Computed values

[r2SCAN meta-GGA] Eu2PBr [R-3m]: average Fermi velocity = 0.522 10⁵ m/s, spin polarisation of the electronic states near the Fermi level = 96.35 %, maximum site-projected spin moment = 6.518 Bohr magnetons